With transition-state theory on r2SCAN+rVV10, we obtain for the reaction [C6H13S]* + MoCl5 → Cl* + [C6H13S]MoCl4 at a full inhibitor layer of hexanethiol (bound by HexSH → C6H13S* + ½ H2; 5.6 per nm²), less one molecule per cell, on clean TiN(100) (1.78 nm² cell, gas at 10 Pa) (remark: not checked against measurements; from a constrained structure, not a true saddle; the adsorbed precursor is ionized, so this holds only at about one per cell; the products lie above the transition state; with estimated vibrations) a log10 of the pre-exponential factor for the reaction from the adsorbed state in s⁻¹ at 400 °C of 10.8.
Calculations on the reaction O-[C3H9Si]* + GaMe3 → O-GaMe2* + [C3H9Si]Me (GaMe3 = trimethylgallium) at a full inhibitor layer of (dimethylamino)trimethylsilane (bound by SiMe3(NMe2) + H* → SiC3H9* + C2H7N; 2.8 per nm²) on OH-terminated amorphous SiO2 (4.1 OH nm⁻²) (1.45 nm² cell, gas at 10 Pa) with transition-state theory on r2SCAN+rVV10 (remark: not checked against measurements; one patch of a glass that a learned potential made; the slab has a lower form; with estimated vibrations) yield a log10 of the pre-exponential factor for the reaction from the adsorbed state in s⁻¹ at 250 °C of 9.0 and a log10 of the forward rate constant from the adsorbed state (s⁻¹) at 250 °C of -10.9.
With transition-state theory on r2SCAN+rVV10, we obtain for the reaction [C8H17S]* + HfCl4 → Cl* + [C8H17S]HfCl3 at a full inhibitor layer of 1-octanethiol (bound by OctSH → C8H17S* + ½ H2; 5.7 per nm²), less one molecule per cell, on clean Ru(0001) (1.57 nm² cell, gas at 10 Pa) (remark: not checked against measurements; from a constrained structure, not a true saddle; the products lie above the transition state; the reference layer relaxed to a lower form; the top may be a constrained point on the way into the layer; with estimated vibrations) a log10 of the pre-exponential factor for the reaction from the adsorbed state in s⁻¹ at 250 °C of 12.1 and a log10 of the forward rate constant from the adsorbed state (s⁻¹) at 250 °C of 1.9.
Calculations on the reaction [C2H5O]* + MoCl5 → Cl* + [C2H5O]MoCl4* at a full inhibitor layer of ethanol (bound by EtOH → C2H5O* + ½ H2; 5.4 per nm²) on bare Co(0001) (1.47 nm² cell, gas at 10 Pa) with transition-state theory on r2SCAN+rVV10 (remark: not checked against measurements; from a constrained structure, not a true saddle; the adsorbed precursor is ionized, so this holds only at about one per cell; the rate leaves out the wait in a deeper state, so may be far too fast; the top may be a constrained point on the way into the layer; with estimated vibrations) yield a log10 of the pre-exponential factor for the reaction from the adsorbed state in s⁻¹ at 400 °C of 12.2 and a log10 of the forward rate constant from the adsorbed state (s⁻¹) at 400 °C of 8.8.
Calculations on the reaction MoO2(acac)* + H2 → MoHO(OH)(acac)* on hydroxylated monoclinic ZrO2(-111), with 4.5 bridging OH per nm², carrying the product of O-H* + MoO2(acac)2 → O-MoO2(acac)* + Hacac (1.33 nm² cell, gas at 10 Pa) with transition-state theory on r2SCAN+rVV10 (remark: not checked against measurements; with estimated vibrations) yield a log10 of the pre-exponential factor for the reaction from the adsorbed state in s⁻¹ at 250 °C of 11.5 and a log10 of the forward rate constant from the adsorbed state (s⁻¹) at 250 °C of -2.2.
Calculations on the reaction Mo(CO)6 → MoC6O6(NH2)* (in which the surface's Si-N bond parts, with what it took from the surface in brackets) at a full inhibitor layer of octylphosphonic acid (bound by OctPO3H2 + NH2* → PC8H18O3* + NH3; 4.3 per nm²) on amorphous Si3N4 with 4.3 NH2 and 4.3 NH per nm² (1.16 nm² cell, gas at 10 Pa) with transition-state theory on r2SCAN+rVV10 (remark: not checked against measurements; from a constrained structure, not a true saddle; its edge-sharing tetrahedra may be unusually reactive; one patch of a glass that a learned potential made; other bonds change too; the slab has a lower form; with estimated vibrations) yield a log10 of the pre-exponential factor for the reaction from the adsorbed state in s⁻¹ at 250 °C of 12.2 and a log10 of the forward rate constant from the adsorbed state (s⁻¹) at 250 °C of -64.8.
Calculations on the reaction Si(OH)(OtBu)3 → Si(OtBu)3* + OH* (Si(OH)(OtBu)3 = tris(tert-butoxy)(hydroxy)silane) at a full inhibitor layer of aniline (bound by aniline → C6H6N* + ½ H2; 2.6 per nm²), less one molecule per cell, on clean Mo(110) (1.54 nm² cell, gas at 10 Pa) with transition-state theory on r2SCAN+rVV10 (remark: not checked against measurements; from a constrained structure, not a true saddle; with estimated vibrations) yield a log10 of the pre-exponential factor for the reaction from the adsorbed state in s⁻¹ at 250 °C of 12.2 and a log10 of the forward rate constant from the adsorbed state (s⁻¹) at 250 °C of -3.4.
With transition-state theory on r2SCAN+rVV10, we obtain for the reaction [C2H3O2]* + MoCl5 → Cl* + [C2H3O2]MoCl4* at a full inhibitor layer of acetic acid (bound by AcOH + OH* → C2H3O2* + H2O; 4.1 per nm²), less one molecule per cell, on a-MoO3 with 4.1 OH/nm² (Mo native oxide model) (1.46 nm² cell, gas at 10 Pa) (remark: not checked against measurements; an unconfirmed saddle; one patch of a glass that a learned potential made; the reference layer relaxed to a lower form; with estimated vibrations) a log10 of the pre-exponential factor for the reaction from the adsorbed state in s⁻¹ at 400 °C of 13.2 and a log10 of the forward rate constant from the adsorbed state (s⁻¹) at 400 °C of 2.5.
With transition-state theory on r2SCAN+rVV10, we obtain for the reaction Hf(NMe2)4 → Hf(NMe2)3* + NMe2* (Hf(NMe2)4 = tetrakis(dimethylamido)hafnium) at a full inhibitor layer of pyridine (bound by pyridine → C5H4N* + ½ H2; 4.2 per nm²), less one molecule per cell, on bare Pt(111) (1.67 nm² cell, gas at 10 Pa) (remark: not checked against measurements; from a constrained structure, not a true saddle; with estimated vibrations) a log10 of the pre-exponential factor for the reaction from the adsorbed state in s⁻¹ at 250 °C of 7.9 and a log10 of the forward rate constant from the adsorbed state (s⁻¹) at 250 °C of -15.4.
With transition-state theory on r2SCAN+rVV10, we obtain for the reaction Hf(MeCp)2Me2 → Hf(MeCp)2Me* + Me* (Hf(MeCp)2Me2 = dimethylbis(methylcyclopentadienyl)hafnium) on clean Cu(111) (1.48 nm² cell, gas at 10 Pa) (remark: this method missed its lab check on sticking probabilities) a log10 of the pre-exponential factor for the reaction from the adsorbed state in s⁻¹ at 250 °C of 10.8 and a log10 of the forward rate constant from the adsorbed state (s⁻¹) at 250 °C of 4.4.
With transition-state theory on r2SCAN+rVV10, we obtain for the reaction [C6H6N]* + InMe3 → Me* + [C6H6N]InMe2 (InMe3 = trimethylindium) at a full inhibitor layer of aniline (bound by aniline + OH* → C6H6N* + H2O; 4.2 per nm²) on amorphous HfO2 with 6.7 OH per nm² (1.19 nm² cell, gas at 10 Pa) (remark: not checked against measurements; one patch of a glass that a learned potential made; with estimated vibrations) a log10 of the pre-exponential factor for the reaction from the adsorbed state in s⁻¹ at 250 °C of 9.2 and a log10 of the forward rate constant from the adsorbed state (s⁻¹) at 250 °C of -7.1.
With transition-state theory on r2SCAN+rVV10, we obtain for the reaction O-H* + Ru(EtCp)(dmpd) → O-Ru(dmpd)* + EtCpH (Ru(EtCp)(dmpd) = (2,4-dimethylpentadienyl)(ethylcyclopentadienyl)ruthenium) on amorphous WO3 with an OH density of 4.1 nm⁻², as a model of native W oxide (1.46 nm² cell, gas at 10 Pa) (remark: this method missed its lab check on sticking probabilities; one patch of a glass that a learned potential made) a log10 of the pre-exponential factor for the reaction from the adsorbed state in s⁻¹ at 250 °C of 12.9 and a log10 of the forward rate constant from the adsorbed state (s⁻¹) at 250 °C of 5.5.
Calculations on the reaction SiMe3(NMe2) → SiMe3* + NMe2* (SiMe3(NMe2) = (dimethylamino)trimethylsilane) on bare β-Mo2N(001) (1.44 nm² cell, gas at 10 Pa) with transition-state theory on r2SCAN+rVV10 (remark: this method missed its lab check on sticking probabilities; r2SCAN+rVV10's magnetism here may be an artefact; the path was followed in a higher electronic state; the slab has a lower form; with estimated vibrations) yield a log10 of the pre-exponential factor for the reaction from the adsorbed state in s⁻¹ at 250 °C of 12.3 and a log10 of the forward rate constant from the adsorbed state (s⁻¹) at 250 °C of 3.7.
Calculations on the reaction Si-H* + Si3H8 → Si-SiH2(SiH3)* + SiH4 on Si(110) at 1 ML H coverage (one H on every top-layer Si) (1.25 nm² cell, gas at 10 Pa) with transition-state theory on r2SCAN+rVV10 (remark: this method missed its lab check on sticking probabilities; with estimated vibrations) yield a log10 of the pre-exponential factor for the reaction from the adsorbed state in s⁻¹ at 250 °C of 11.6 and a log10 of the forward rate constant from the adsorbed state (s⁻¹) at 250 °C of -11.1.
With transition-state theory on r2SCAN+rVV10, we obtain for the reaction Hf(NMe2)4 → Hf(NMe2)3* + NMe2* (Hf(NMe2)4 = tetrakis(dimethylamido)hafnium) at a full inhibitor layer of (dimethylamino)dimethyl(octyl)silane (bound by SiMe2(nOct)(NMe2) → SiC11H26N* + CH3*; 1.3 per nm²) on clean W(110) (1.48 nm² cell, gas at 10 Pa) (remark: not checked against measurements; an unconfirmed saddle; the inhibitors move aside, over an unknown barrier; with estimated vibrations) a log10 of the pre-exponential factor for the reaction from the adsorbed state in s⁻¹ at 250 °C of 8.2 and a log10 of the forward rate constant from the adsorbed state (s⁻¹) at 250 °C of -10.0.
With transition-state theory on r2SCAN+rVV10, we obtain for the reaction Ru(tmm)(CO)3 → Ru(tmm)(CO)2* + CO* (Ru(tmm)(CO)3 = tricarbonyl(trimethylenemethane)ruthenium) on bare W-terminated WC(0001) (0.88 nm² cell, gas at 10 Pa) (remark: this method missed its lab check on sticking probabilities; a lower path may exist; the adsorbed molecule has a nearly broken bond) a log10 of the pre-exponential factor for the reaction from the adsorbed state in s⁻¹ at 250 °C of 13.3 and a log10 of the forward rate constant from the adsorbed state (s⁻¹) at 250 °C of 9.4.